First-principles data

Formula; Symmetry; Method; Result
ordered Sc₀.₅In₀.₅N; P-4m2, tetragonal; MACE-MPA-0 (machine-learned potential); B_0 119 GPa
BAl₂P₂As; I-4m2, tetragonal; PET-OMat-S+D3(BJ) (machine-learned potential); "elastic modulus C44 58.41 GPa; ν_H 0.276; Vickers hardness (empirical model) 7.921 GPa; longitudinal wave velocity of the polycrystalline aggregate 7.355 km/s; polycrystalline shear wave velocity 4.091 km/s; θ_D from elastic constants 519.5 K"